Relaxed structures from a DFT study of an adlayer of CN on Al/Cu-terminated θ-CuAl2(101)

They can include metastable forms and reference structures, such as a clean host or a free molecule. Learned potentials proposed many of the starting structures, and made any amorphous part.

A slab (Al48CCu24N), relaxed in rev-vdW-DF2 with the first 30 atoms held:
74
Lattice="12.0884 0 0 -3.0221 11.6434 0 0 0 22.5" pbc="T T F"
Al 3.979 2.763 6
Al 10.023 2.763 6
Al 0.957 6.644 6
Al 7.001 6.644 6
Al -2.065 10.525 6
Al 3.979 10.525 6
Cu 0 1.254 6.348
Cu 6.044 1.254 6.348
Cu 3.022 5.135 6.348
Cu 9.066 5.135 6.348
Cu 0 9.016 6.348
Cu 6.044 9.016 6.348
Al 0.957 3.626 6.696
Al 7.001 3.626 6.696
Al 3.979 7.507 6.696
Al 10.023 7.507 6.696
Al 0.957 11.388 6.696
Al 7.001 11.388 6.696
Al 2.065 1.235 7.896
Al 8.11 1.235 7.896
Al -0.957 5.116 7.896
Al 5.088 5.116 7.896
Al 2.065 8.997 7.896
Al 8.11 8.997 7.896
Cu 3.022 3.607 8.244
Cu 9.066 3.607 8.244
Cu 0 7.488 8.244
Cu 6.044 7.488 8.244
Cu 3.022 11.369 8.244
Cu 9.066 11.369 8.244
Al 5.098 2.103 8.598
Al 11.13 2.081 8.589
Al 2.048 5.95 8.602
Al 8.065 5.96 8.586
Al -0.975 9.843 8.591
Al 5.081 9.851 8.596
Al 10.031 7.442 9.742
Al 3.947 7.464 9.701
Al 0.961 11.342 9.741
Al 0.975 3.562 9.765
Al 7.022 3.576 9.828
Al 7.029 11.316 9.753
Cu 9.076 2.02 10.13
Cu 3.019 2.052 10.139
Cu 0.003 5.93 10.147
Cu 3.006 9.822 10.12
Cu 9.054 9.797 10.141
Cu 6.001 5.947 10.223
Al 0.957 0.504 10.508
Al 7.044 0.48 10.466
Al 10.09 4.34 10.492
Al 0.925 8.297 10.488
Al 6.998 8.264 10.513
Al 4.028 4.388 10.562
Al 8.155 5.889 11.526
Al 5.076 1.944 11.607
Al 11.099 2 11.664
Al 2.089 5.931 11.651
Al -1.017 9.78 11.677
Al 4.995 9.797 11.706
Cu 3.028 0.448 12.024
Cu 9.136 0.377 12.024
Cu 0.056 4.325 12.036
Cu 9.105 8.184 12.029
Cu 2.925 8.267 11.997
Cu 6.18 4.207 12.13
Al -1.309 6.429 12.34
Al 4.952 7.075 12.283
Al 1.654 10.349 12.34
Al 7.764 2.379 12.369
Al 1.681 2.531 12.351
Al 7.753 10.267 12.366
C 5.731 5.336 13.596
N 5.372 6.369 14.071

A slab (Al48CCu24N), relaxed in rev-vdW-DF2 with the first 30 atoms held:
74
Lattice="12.0884 0 0 -3.0221 11.6434 0 0 0 22.5" pbc="T T F"
Al 3.979 2.763 6
Al 10.023 2.763 6
Al 0.957 6.644 6
Al 7.001 6.644 6
Al -2.065 10.525 6
Al 3.979 10.525 6
Cu 0 1.254 6.348
Cu 6.044 1.254 6.348
Cu 3.022 5.135 6.348
Cu 9.066 5.135 6.348
Cu 0 9.016 6.348
Cu 6.044 9.016 6.348
Al 0.957 3.626 6.696
Al 7.001 3.626 6.696
Al 3.979 7.507 6.696
Al 10.023 7.507 6.696
Al 0.957 11.388 6.696
Al 7.001 11.388 6.696
Al 2.065 1.235 7.896
Al 8.11 1.235 7.896
Al -0.957 5.116 7.896
Al 5.088 5.116 7.896
Al 2.065 8.997 7.896
Al 8.11 8.997 7.896
Cu 3.022 3.607 8.244
Cu 9.066 3.607 8.244
Cu 0 7.488 8.244
Cu 6.044 7.488 8.244
Cu 3.022 11.369 8.244
Cu 9.066 11.369 8.244
Al 5.064 2.075 8.585
Al 11.121 2.086 8.595
Al 2.029 5.961 8.59
Al 8.087 5.953 8.623
Al 5.063 9.839 8.584
Al -0.97 9.852 8.586
Al 0.993 3.572 9.748
Al 3.979 7.446 9.739
Al 10.03 7.49 9.717
Al 6.997 11.335 9.741
Al 6.993 3.561 9.752
Al 0.973 11.324 9.752
Cu 3.008 2.028 10.137
Cu 9.039 2.047 10.143
Cu 5.989 5.914 10.145
Cu 2.997 9.797 10.134
Cu 9.04 9.814 10.131
Cu -0.036 5.922 10.199
Al 0.983 0.47 10.479
Al 6.981 0.498 10.501
Al 9.998 4.387 10.527
Al 0.97 8.2 10.537
Al 6.977 8.281 10.485
Al 3.899 4.389 10.565
Al 11.066 1.903 11.641
Al 5.021 1.995 11.645
Al 7.997 5.905 11.686
Al -1.026 9.716 11.664
Al 5.031 9.772 11.653
Al 2.017 5.907 11.812
Cu 3.051 0.375 12.019
Cu 9.041 0.428 12.026
Cu 0.008 4.162 11.971
Cu 6.037 4.301 12.027
Cu 3.072 8.206 12.026
Cu 8.996 8.241 12.012
Al 7.678 2.518 12.333
Al 4.706 6.424 12.344
Al -1.486 6.507 12.287
Al 1.653 10.243 12.336
Al 7.698 10.337 12.337
Al 1.659 2.397 12.354
C 0.701 5.843 13.426
N -0.387 6.091 13.866

A slab (Al48CCu24N), relaxed in rev-vdW-DF2 with the first 30 atoms held:
74
Lattice="12.0884 0 0 -3.0221 11.6434 0 0 0 22.5" pbc="T T F"
Al 3.979 2.763 6
Al 10.023 2.763 6
Al 0.957 6.644 6
Al 7.001 6.644 6
Al -2.065 10.525 6
Al 3.979 10.525 6
Cu 0 1.254 6.348
Cu 6.044 1.254 6.348
Cu 3.022 5.135 6.348
Cu 9.066 5.135 6.348
Cu 0 9.016 6.348
Cu 6.044 9.016 6.348
Al 0.957 3.626 6.696
Al 7.001 3.626 6.696
Al 3.979 7.507 6.696
Al 10.023 7.507 6.696
Al 0.957 11.388 6.696
Al 7.001 11.388 6.696
Al 2.065 1.235 7.896
Al 8.11 1.235 7.896
Al -0.957 5.116 7.896
Al 5.088 5.116 7.896
Al 2.065 8.997 7.896
Al 8.11 8.997 7.896
Cu 3.022 3.607 8.244
Cu 9.066 3.607 8.244
Cu 0 7.488 8.244
Cu 6.044 7.488 8.244
Cu 3.022 11.369 8.244
Cu 9.066 11.369 8.244
Al 5.067 2.078 8.591
Al 11.129 2.1 8.59
Al 2.047 5.955 8.591
Al 8.106 5.967 8.592
Al -1.003 9.835 8.59
Al 5.078 9.839 8.612
Al 7.007 3.57 9.746
Al 0.961 11.32 9.747
Al 6.996 11.382 9.693
Al 0.98 3.564 9.764
Al 3.986 7.437 9.76
Al 10.039 7.445 9.788
Cu 3.006 2.034 10.142
Cu 9.049 2.056 10.13
Cu -0.01 5.911 10.144
Cu 6.029 5.923 10.146
Cu 3.008 9.801 10.144
Cu 9.023 9.808 10.2
Al 0.944 0.488 10.523
Al 6.987 0.516 10.487
Al 3.975 4.375 10.506
Al 10.065 4.351 10.482
Al 0.99 8.227 10.504
Al 7.022 8.242 10.508
Al 8.087 5.82 11.605
Al -0.945 9.768 11.552
Al 5.032 2.001 11.658
Al 11.056 1.964 11.694
Al 2.014 5.866 11.661
Al 5.019 9.776 11.671
Cu 3.056 0.419 12.028
Cu 9.011 0.475 12.004
Cu 0.037 4.263 12.033
Cu 6.05 4.309 12.026
Cu 3.047 8.183 12.035
Cu 9.143 8.12 12.08
Al 7.637 10.417 12.231
Al 7.698 2.55 12.346
Al 1.683 10.284 12.347
Al 1.66 2.481 12.351
Al -1.338 6.294 12.376
Al 4.673 6.387 12.351
C 8.321 9.363 13.766
N 8.785 8.624 14.556

A slab (Al48CCu24N), relaxed in rev-vdW-DF2 with the first 30 atoms held:
74
Lattice="12.0884 0 0 -3.0221 11.6434 0 0 0 22.5" pbc="T T F"
Al 3.979 2.763 6
Al 10.023 2.763 6
Al 0.957 6.644 6
Al 7.001 6.644 6
Al -2.065 10.525 6
Al 3.979 10.525 6
Cu 0 1.254 6.348
Cu 6.044 1.254 6.348
Cu 3.022 5.135 6.348
Cu 9.066 5.135 6.348
Cu 0 9.016 6.348
Cu 6.044 9.016 6.348
Al 0.957 3.626 6.696
Al 7.001 3.626 6.696
Al 3.979 7.507 6.696
Al 10.023 7.507 6.696
Al 0.957 11.388 6.696
Al 7.001 11.388 6.696
Al 2.065 1.235 7.896
Al 8.11 1.235 7.896
Al -0.957 5.116 7.896
Al 5.088 5.116 7.896
Al 2.065 8.997 7.896
Al 8.11 8.997 7.896
Cu 3.022 3.607 8.244
Cu 9.066 3.607 8.244
Cu 0 7.488 8.244
Cu 6.044 7.488 8.244
Cu 3.022 11.369 8.244
Cu 9.066 11.369 8.244
Al 5.04 2.075 8.597
Al 11.151 2.098 8.636
Al 2.047 5.966 8.577
Al 8.085 5.966 8.577
Al -0.989 9.837 8.574
Al 5.069 9.847 8.583
Al 7.002 3.56 9.742
Al 3.993 7.462 9.718
Al 0.957 11.325 9.73
Al 1.002 3.592 9.829
Al 10.03 7.441 9.752
Al 7.006 11.327 9.75
Cu 9.045 2.045 10.149
Cu 6.027 5.919 10.13
Cu 2.999 9.801 10.139
Cu 9.035 9.784 10.14
Cu 2.983 2.063 10.201
Cu 0.003 5.931 10.182
Al 0.966 0.425 10.462
Al 6.995 0.492 10.501
Al 3.941 4.423 10.504
Al 9.976 4.405 10.484
Al 0.963 8.25 10.515
Al 6.983 8.27 10.493
Al 5.027 1.985 11.644
Al 11.056 1.952 11.649
Al -1.015 9.712 11.645
Al 8.029 5.897 11.651
Al 2.04 5.961 11.712
Al 5.035 9.766 11.653
Cu 3.044 0.356 11.986
Cu 9.058 0.42 12.025
Cu -0.115 4.29 12.026
Cu 6.041 4.302 12.01
Cu 3.062 8.207 12.024
Cu 9.038 8.2 12.031
Al 7.674 2.504 12.34
Al -1.423 6.426 12.332
Al 4.753 6.47 12.301
Al 1.663 10.26 12.34
Al 7.7 10.303 12.341
Al 1.556 2.284 12.352
C 1.761 4.606 13.225
N 1.918 3.576 13.823

A slab (Al48C4Cu24N4), relaxed in rev-vdW-DF2 with the first 30 atoms held:
80
Lattice="12.0884 0 0 -3.0221 11.6434 0 0 0 22.5" pbc="T T F"
Al 3.979 2.763 6
Al 10.023 2.763 6
Al 0.957 6.644 6
Al 7.001 6.644 6
Al -2.065 10.525 6
Al 3.979 10.525 6
Cu 0 1.254 6.348
Cu 6.044 1.254 6.348
Cu 3.022 5.135 6.348
Cu 9.066 5.135 6.348
Cu 0 9.016 6.348
Cu 6.044 9.016 6.348
Al 0.957 3.626 6.696
Al 7.001 3.626 6.696
Al 3.979 7.507 6.696
Al 10.023 7.507 6.696
Al 0.957 11.388 6.696
Al 7.001 11.388 6.696
Al 2.065 1.235 7.896
Al 8.11 1.235 7.896
Al -0.957 5.116 7.896
Al 5.088 5.116 7.896
Al 2.065 8.997 7.896
Al 8.11 8.997 7.896
Cu 3.022 3.607 8.244
Cu 9.066 3.607 8.244
Cu 0 7.488 8.244
Cu 6.044 7.488 8.244
Cu 3.022 11.369 8.244
Cu 9.066 11.369 8.244
Al 5.053 2.064 8.595
Al 11.104 2.099 8.577
Al 2.031 5.944 8.588
Al 8.107 5.957 8.59
Al -0.962 9.864 8.605
Al 5.106 9.855 8.611
Al 6.976 3.569 9.706
Al 3.999 7.433 9.729
Al 0.92 3.562 9.761
Al 9.987 7.455 9.752
Al 0.998 11.335 9.831
Al 6.997 11.408 9.751
Cu 6.043 5.94 10.105
Cu 3.036 9.781 10.11
Cu 3.018 2.045 10.193
Cu 9.027 2.089 10.178
Cu -0.019 5.944 10.159
Cu 9.045 9.828 10.165
Al 4.056 4.378 10.437
Al 1.036 8.273 10.431
Al 1.059 0.489 10.537
Al 7.059 0.477 10.498
Al 10.064 4.422 10.494
Al 7.018 8.282 10.489
Al 11.201 1.994 11.498
Al 2.099 5.938 11.537
Al -0.916 9.794 11.547
Al 5.208 2.059 11.569
Al 8.084 5.941 11.615
Al 5.051 9.745 11.654
Cu 0.003 4.288 12.045
Cu 6.025 4.379 11.989
Cu 3.102 8.159 12.019
Cu 9.107 8.169 12.043
Cu 3.199 0.346 12.143
Cu 9.063 0.441 12.062
Al 2.194 3.279 12.223
Al -0.824 7.11 12.232
Al 7.719 10.431 12.245
Al 8.131 3.3 12.263
Al 4.781 6.462 12.369
Al 1.809 10.194 12.401
C 2.771 1.51 13.595
C 8.755 1.546 13.582
C -0.392 5.332 13.601
C 8.618 9.043 13.679
N 2.461 2.576 14.029
N 8.507 2.602 14.075
N -0.628 6.405 14.066
N 8.115 9.991 14.197

A slab (Al48C4Cu24N4), relaxed in rev-vdW-DF2 with the first 30 atoms held:
80
Lattice="12.0884 0 0 -3.0221 11.6434 0 0 0 22.5" pbc="T T F"
Al 3.979 2.763 6
Al 10.023 2.763 6
Al 0.957 6.644 6
Al 7.001 6.644 6
Al -2.065 10.525 6
Al 3.979 10.525 6
Cu 0 1.254 6.348
Cu 6.044 1.254 6.348
Cu 3.022 5.135 6.348
Cu 9.066 5.135 6.348
Cu 0 9.016 6.348
Cu 6.044 9.016 6.348
Al 0.957 3.626 6.696
Al 7.001 3.626 6.696
Al 3.979 7.507 6.696
Al 10.023 7.507 6.696
Al 0.957 11.388 6.696
Al 7.001 11.388 6.696
Al 2.065 1.235 7.896
Al 8.11 1.235 7.896
Al -0.957 5.116 7.896
Al 5.088 5.116 7.896
Al 2.065 8.997 7.896
Al 8.11 8.997 7.896
Cu 3.022 3.607 8.244
Cu 9.066 3.607 8.244
Cu 0 7.488 8.244
Cu 6.044 7.488 8.244
Cu 3.022 11.369 8.244
Cu 9.066 11.369 8.244
Al 5.101 2.083 8.602
Al 11.117 2.093 8.591
Al 8.093 5.942 8.605
Al 2.023 5.962 8.578
Al -0.957 9.832 8.607
Al 5.07 9.86 8.598
Al 10.022 7.441 9.724
Al 3.93 7.47 9.736
Al 0.95 11.324 9.717
Al 0.983 3.588 9.812
Al 6.974 3.553 9.805
Al 7.022 11.35 9.8
Cu 3.026 2.039 10.09
Cu 9.078 9.813 10.102
Cu 9.054 2.049 10.183
Cu -0.015 5.961 10.206
Cu 6.043 5.95 10.159
Cu 3.001 9.851 10.177
Al 1.024 0.48 10.436
Al 7.079 8.284 10.42
Al 7.061 0.557 10.531
Al 4.06 4.371 10.483
Al 10.174 4.369 10.48
Al 0.983 8.338 10.509
Al 11.198 1.968 11.528
Al 2.163 5.896 11.491
Al 8.222 5.991 11.547
Al 5.131 9.802 11.528
Al 5.044 2.048 11.651
Al -1.004 9.877 11.744
Cu 3.028 0.449 11.971
Cu 3.052 8.182 12.036
Cu 9.076 8.243 11.982
Cu 9.19 0.365 12.134
Cu 0.157 4.236 12.124
Cu 6.06 4.304 12.055
Al 8.294 3.354 12.21
Al 5.192 7.093 12.228
Al -0.876 7.238 12.273
Al 2.104 11.024 12.278
Al 1.744 2.433 12.383
Al 7.812 10.25 12.396
C 8.793 1.552 13.577
C -0.245 5.407 13.571
C 5.699 5.36 13.607
C 2.664 9.228 13.584
N 8.539 2.635 14.009
N -0.516 6.47 14.035
N 5.429 6.422 14.078
N 2.422 10.283 14.083

A slab (Al48C4Cu24N4), relaxed in rev-vdW-DF2 with the first 30 atoms held:
80
Lattice="12.0884 0 0 -3.0221 11.6434 0 0 0 22.5" pbc="T T F"
Al 3.979 2.763 6
Al 10.023 2.763 6
Al 0.957 6.644 6
Al 7.001 6.644 6
Al -2.065 10.525 6
Al 3.979 10.525 6
Cu 0 1.254 6.348
Cu 6.044 1.254 6.348
Cu 3.022 5.135 6.348
Cu 9.066 5.135 6.348
Cu 0 9.016 6.348
Cu 6.044 9.016 6.348
Al 0.957 3.626 6.696
Al 7.001 3.626 6.696
Al 3.979 7.507 6.696
Al 10.023 7.507 6.696
Al 0.957 11.388 6.696
Al 7.001 11.388 6.696
Al 2.065 1.235 7.896
Al 8.11 1.235 7.896
Al -0.957 5.116 7.896
Al 5.088 5.116 7.896
Al 2.065 8.997 7.896
Al 8.11 8.997 7.896
Cu 3.022 3.607 8.244
Cu 9.066 3.607 8.244
Cu 0 7.488 8.244
Cu 6.044 7.488 8.244
Cu 3.022 11.369 8.244
Cu 9.066 11.369 8.244
Al 5.108 2.107 8.607
Al 11.152 2.107 8.607
Al 2.041 5.952 8.581
Al 8.085 5.952 8.581
Al -0.997 9.827 8.598
Al 5.047 9.827 8.598
Al 0.939 11.345 9.685
Al 6.983 11.344 9.685
Al 0.993 3.573 9.833
Al 7.038 3.573 9.833
Al 3.946 7.43 9.779
Al 9.99 7.43 9.779
Cu 3.032 2.044 10.099
Cu 9.076 2.044 10.099
Cu -0.01 5.921 10.167
Cu 6.035 5.921 10.167
Cu 3.011 9.858 10.194
Cu 9.055 9.858 10.194
Al 1.082 8.267 10.441
Al 7.126 8.267 10.441
Al 0.958 0.563 10.466
Al 7.002 0.563 10.466
Al 4.099 4.339 10.518
Al 10.143 4.339 10.518
Al 2.165 5.849 11.498
Al 8.209 5.849 11.498
Al -0.859 9.878 11.532
Al 5.185 9.878 11.532
Al 5.023 2.028 11.718
Al 11.067 2.028 11.718
Cu 3.021 0.47 11.976
Cu 9.065 0.47 11.976
Cu 3.063 8.156 12.035
Cu 9.108 8.156 12.035
Cu 0.124 4.248 12.144
Cu 6.168 4.248 12.144
Al -0.742 7.24 12.192
Al 5.302 7.24 12.192
Al 2.052 10.967 12.303
Al 8.096 10.967 12.303
Al 1.739 2.457 12.419
Al 7.784 2.457 12.419
C -0.242 5.457 13.578
C 5.802 5.457 13.578
C 2.652 9.167 13.597
C 8.696 9.166 13.597
N -0.49 6.544 14.001
N 5.553 6.544 14.001
N 2.362 10.205 14.104
N 8.407 10.205 14.104

A slab (Al48C6Cu24N6), relaxed in rev-vdW-DF2 with the first 30 atoms held:
84
Lattice="12.0884 0 0 -3.0221 11.6434 0 0 0 22.5" pbc="T T F"
Al 3.979 2.763 6
Al 10.023 2.763 6
Al 0.957 6.644 6
Al 7.001 6.644 6
Al -2.065 10.525 6
Al 3.979 10.525 6
Cu 0 1.254 6.348
Cu 6.044 1.254 6.348
Cu 3.022 5.135 6.348
Cu 9.066 5.135 6.348
Cu 0 9.016 6.348
Cu 6.044 9.016 6.348
Al 0.957 3.626 6.696
Al 7.001 3.626 6.696
Al 3.979 7.507 6.696
Al 10.023 7.507 6.696
Al 0.957 11.388 6.696
Al 7.001 11.388 6.696
Al 2.065 1.235 7.896
Al 8.11 1.235 7.896
Al -0.957 5.116 7.896
Al 5.088 5.116 7.896
Al 2.065 8.997 7.896
Al 8.11 8.997 7.896
Cu 3.022 3.607 8.244
Cu 9.066 3.607 8.244
Cu 0 7.488 8.244
Cu 6.044 7.488 8.244
Cu 3.022 11.369 8.244
Cu 9.066 11.369 8.244
Al 5.07 2.08 8.59
Al 11.114 2.08 8.59
Al 2.048 5.961 8.59
Al 8.092 5.961 8.59
Al -0.974 9.842 8.59
Al 5.07 9.843 8.59
Al 0.932 3.576 9.76
Al 6.976 3.576 9.76
Al 3.954 7.457 9.76
Al 9.998 7.457 9.761
Al 0.932 11.338 9.76
Al 6.976 11.339 9.761
Cu 3.016 2.067 10.149
Cu 9.06 2.068 10.149
Cu -0.006 5.949 10.149
Cu 6.038 5.949 10.149
Cu 3.016 9.83 10.149
Cu 9.06 9.83 10.149
Al 1.068 0.518 10.452
Al 7.112 0.519 10.452
Al 4.09 4.4 10.453
Al 10.134 4.4 10.452
Al 1.067 8.281 10.453
Al 7.111 8.282 10.452
Al 5.178 2.061 11.517
Al 11.222 2.06 11.516
Al 2.155 5.941 11.517
Al 8.199 5.941 11.516
Al -0.867 9.822 11.517
Al 5.177 9.823 11.517
Cu 3.07 0.426 12.046
Cu 9.114 0.427 12.045
Cu 0.048 4.308 12.045
Cu 6.091 4.309 12.046
Cu 3.069 8.189 12.046
Cu 9.114 8.189 12.045
Al 2.225 3.28 12.215
Al 8.269 3.282 12.214
Al -0.798 7.161 12.215
Al 5.246 7.163 12.214
Al 2.226 11.045 12.214
Al 8.269 11.043 12.215
C 2.701 1.508 13.576
C 8.748 1.51 13.575
C -0.324 5.388 13.576
C 5.727 5.393 13.575
C 2.705 9.274 13.575
C 8.747 9.271 13.575
N 2.464 2.58 14.041
N 8.514 2.584 14.04
N -0.563 6.459 14.042
N 5.493 6.466 14.04
N 2.471 10.347 14.04
N 8.511 10.344 14.041

A slab (Al48C6Cu24N6), relaxed in rev-vdW-DF2 with the first 30 atoms held:
84
Lattice="12.0884 0 0 -3.0221 11.6434 0 0 0 22.5" pbc="T T F"
Al 3.979 2.763 6
Al 10.023 2.763 6
Al 0.957 6.644 6
Al 7.001 6.644 6
Al -2.065 10.525 6
Al 3.979 10.525 6
Cu 0 1.254 6.348
Cu 6.044 1.254 6.348
Cu 3.022 5.135 6.348
Cu 9.066 5.135 6.348
Cu 0 9.016 6.348
Cu 6.044 9.016 6.348
Al 0.957 3.626 6.696
Al 7.001 3.626 6.696
Al 3.979 7.507 6.696
Al 10.023 7.507 6.696
Al 0.957 11.388 6.696
Al 7.001 11.388 6.696
Al 2.065 1.235 7.896
Al 8.11 1.235 7.896
Al -0.957 5.116 7.896
Al 5.088 5.116 7.896
Al 2.065 8.997 7.896
Al 8.11 8.997 7.896
Cu 3.022 3.607 8.244
Cu 9.066 3.607 8.244
Cu 0 7.488 8.244
Cu 6.044 7.488 8.244
Cu 3.022 11.369 8.244
Cu 9.066 11.369 8.244
Al 11.075 2.083 8.549
Al 5.106 2.099 8.569
Al 2.008 5.968 8.565
Al 8.124 5.968 8.585
Al 5.055 9.844 8.567
Al -0.972 9.86 8.63
Al 1.013 3.561 9.744
Al 6.991 3.617 9.688
Al 10.041 7.482 9.679
Al 0.982 11.369 9.682
Al 3.958 7.429 9.787
Al 7.012 11.341 9.787
Cu 3.071 2.033 10.104
Cu 6.048 5.934 10.105
Cu 8.942 2.043 10.216
Cu -0.065 5.945 10.212
Cu 2.964 9.807 10.178
Cu 9.045 9.825 10.232
Al 1.029 0.513 10.438
Al 7.104 8.21 10.415
Al 4.038 4.355 10.473
Al 9.995 4.372 10.467
Al 0.984 8.235 10.531
Al 6.88 0.535 10.642
Al 11.16 2.019 11.353
Al 5.123 9.735 11.396
Al 2.13 5.853 11.501
Al 8.048 5.818 11.701
Al -1.022 9.716 11.734
Cu 2.993 0.408 11.933
Al 4.985 2.134 11.867
Cu 0.098 4.242 11.93
Cu 9.163 0.298 12.032
Cu 5.967 4.471 12.036
Cu 9.128 8.118 11.974
Cu 3.199 8.073 12.097
Al 1.601 10.363 12.248
Al 7.696 2.883 12.306
Al -1.435 6.37 12.369
Al 5.264 6.822 12.54
Al 7.859 10.222 12.596
C 3.502 2.1 13.283
C 8.732 1.312 13.589
Al 0.632 2.534 13.584
C 6.998 8.734 13.687
C 2.637 9.02 13.661
N 2.473 2.374 13.822
N -0.831 5.27 13.918
N 6.281 7.828 13.955
C 8.685 11.482 13.991
N 8.301 2.288 14.121
C -0.24 4.273 14.208
N 2.105 9.953 14.176
N 0.021 0.897 14.319

A slab (Al48C6Cu24N6), relaxed in rev-vdW-DF2 with the first 30 atoms held:
84
Lattice="12.0884 0 0 -3.0221 11.6434 0 0 0 22.5" pbc="T T F"
Al 3.979 2.763 6
Al 10.023 2.763 6
Al 0.957 6.644 6
Al 7.001 6.644 6
Al -2.065 10.525 6
Al 3.979 10.525 6
Cu 0 1.254 6.348
Cu 6.044 1.254 6.348
Cu 3.022 5.135 6.348
Cu 9.066 5.135 6.348
Cu 0 9.016 6.348
Cu 6.044 9.016 6.348
Al 0.957 3.626 6.696
Al 7.001 3.626 6.696
Al 3.979 7.507 6.696
Al 10.023 7.507 6.696
Al 0.957 11.388 6.696
Al 7.001 11.388 6.696
Al 2.065 1.235 7.896
Al 8.11 1.235 7.896
Al -0.957 5.116 7.896
Al 5.088 5.116 7.896
Al 2.065 8.997 7.896
Al 8.11 8.997 7.896
Cu 3.022 3.607 8.244
Cu 9.066 3.607 8.244
Cu 0 7.488 8.244
Cu 6.044 7.488 8.244
Cu 3.022 11.369 8.244
Cu 9.066 11.369 8.244
Al 5.072 2.079 8.614
Al 11.123 2.09 8.59
Al 2.051 5.961 8.584
Al 8.085 5.965 8.571
Al -0.987 9.835 8.592
Al 5.048 9.82 8.588
Al 6.987 11.338 9.633
Al 0.913 11.348 9.743
Al 0.924 3.574 9.759
Al 7.014 3.608 9.755
Al 3.954 7.445 9.769
Al 9.986 7.452 9.761
Cu 2.991 2.058 10.147
Cu -0.007 5.953 10.132
Cu 9.094 2.07 10.173
Cu 6.039 5.934 10.166
Cu 3.007 9.831 10.158
Cu 9.043 9.855 10.168
Al 7.052 0.53 10.422
Al 1.062 8.288 10.447
Al 7.11 8.265 10.449
Al 10.157 4.325 10.497
Al 4.108 4.377 10.464
Al 0.93 0.606 10.562
Al 2.165 5.932 11.494
Al 8.221 5.851 11.489
Al -0.888 9.843 11.497
Al 5.154 9.82 11.538
Al 5.15 2.049 11.557
Cu 9.035 0.4 11.89
Al 11.125 2.078 11.924
Cu 3.047 0.44 12.044
Cu 0.092 4.362 12.035
Cu 3.062 8.18 12.047
Cu 9.104 8.162 12.027
Cu 6.143 4.271 12.096
Al 2.211 3.25 12.215
Al -0.779 7.181 12.197
Al 5.266 7.191 12.209
Al 8.083 10.932 12.242
Al 2.183 11.013 12.217
Al 7.936 2.724 12.364
C 2.685 1.502 13.595
C -0.29 5.434 13.574
C 5.779 5.422 13.573
C 2.663 9.242 13.584
C 8.683 9.185 13.583
C 10.025 2.449 13.655
N -0.546 6.503 14.034
N 5.536 6.497 14.026
N 2.405 10.311 14.046
N 2.448 2.575 14.059
N 8.966 2.797 14.071
N 8.382 10.228 14.075

A slab (Al48C6Cu24N6), relaxed in rev-vdW-DF2 with the first 30 atoms held:
84
Lattice="12.0884 0 0 -3.0221 11.6434 0 0 0 22.5" pbc="T T F"
Al 3.979 2.763 6
Al 10.023 2.763 6
Al 0.957 6.644 6
Al 7.001 6.644 6
Al -2.065 10.525 6
Al 3.979 10.525 6
Cu 0 1.254 6.348
Cu 6.044 1.254 6.348
Cu 3.022 5.135 6.348
Cu 9.066 5.135 6.348
Cu 0 9.016 6.348
Cu 6.044 9.016 6.348
Al 0.957 3.626 6.696
Al 7.001 3.626 6.696
Al 3.979 7.507 6.696
Al 10.023 7.507 6.696
Al 0.957 11.388 6.696
Al 7.001 11.388 6.696
Al 2.065 1.235 7.896
Al 8.11 1.235 7.896
Al -0.957 5.116 7.896
Al 5.088 5.116 7.896
Al 2.065 8.997 7.896
Al 8.11 8.997 7.896
Cu 3.022 3.607 8.244
Cu 9.066 3.607 8.244
Cu 0 7.488 8.244
Cu 6.044 7.488 8.244
Cu 3.022 11.369 8.244
Cu 9.066 11.369 8.244
Al 5.112 2.126 8.58
Al 11.156 2.126 8.58
Al 2.043 5.979 8.561
Al 8.088 5.979 8.561
Al -1.021 9.817 8.605
Al 5.023 9.817 8.605
Al 0.972 11.326 9.657
Al 7.016 11.326 9.657
Al 0.984 3.604 9.787
Al 7.028 3.604 9.787
Al 3.946 7.434 9.78
Al 9.99 7.434 9.78
Cu 3.024 2.059 10.117
Cu 9.069 2.059 10.117
Cu 0.011 5.941 10.194
Cu 6.055 5.941 10.194
Cu 2.982 9.87 10.249
Cu 9.027 9.87 10.25
Al 1.014 0.522 10.428
Al 7.058 0.522 10.428
Al 1.029 8.291 10.437
Al 7.073 8.291 10.437
Al 4.136 4.358 10.506
Al 10.18 4.358 10.506
Al 5.091 2.011 11.518
Al 11.135 2.011 11.518
Al 2.198 5.852 11.461
Al 8.242 5.852 11.461
Al -0.909 9.875 11.604
Al 5.135 9.875 11.604
Cu 3.179 0.421 11.885
Cu 9.223 0.421 11.885
Cu 3.041 8.184 12.04
Cu 9.085 8.184 12.04
Cu 0.231 4.199 12.122
Cu 6.275 4.199 12.122
Al -0.785 7.251 12.22
Al 5.259 7.251 12.219
Al 1.622 2.249 12.547
Al 7.666 2.249 12.548
Al 1.974 10.772 12.714
Al 8.018 10.772 12.713
C -0.202 5.402 13.533
C 5.842 5.403 13.533
C 2.172 8.73 13.631
C 8.216 8.731 13.63
C 0.315 0.206 13.77
C 6.359 0.206 13.77
N -0.508 6.466 13.976
N 5.536 6.466 13.975
N 1.05 1.07 14.1
N 7.094 1.07 14.1
N 1.536 9.505 14.272
N 7.581 9.505 14.271
